| Crystal | Space group | Case | Functional | Result |
|---|---|---|---|---|
| intermetallic Y₃Ru₂Au(110) surface | P4/mmm | 4.8 Å thick layer | r2SCAN+D3(BJ)+SOC | surface energy γ 1.58 J/m² |
| intermetallic Cu₅Sn(100) surface | Cmmm | 3.8 Å thick layer | r2SCAN+SOC | DOS within ~0.2 eV of EF 0.309 states/eV per atom |
| Ba₃Zn₄Ge₂ (barium zinc germanide) | C2/m | (010) face, 8.8 Å thick layer | SOGGA | DOS within ~0.2 eV of EF 0.675 states/eV per atom |
| 3R-LaCuO₂ | - | Nb-on-Cu substitution, 1-in-8 replacement | DFT (r2SCAN) | cell spin magnetic moment 2 μB; maximum site-projected spin moment 1.404 μB |